DFT results

formula & symmetry & system & theory & remark & result \\
\hline
ScGe3 & Cmcm & neutral Sc vacancy, 32-atom cell & r²SCAN+SOC & - & near-Fermi-level density of states (DOS, window half-width ≈ 0.4 eV) 0.374 states/eV per atom \\
SrLa$_{3}$Rh$_{8}$ intermetallic & #160 & neutral Sr$_{\mathrm{La}}$ center (next to 1 La, 12 Rh and 3 Sr), 36-atom supercell, referenced to the pure elements & GAM & doubtful: it includes the strain energy of another functional's geometry & defect formation enthalpy ΔH$_{f}$ 1.66 eV \\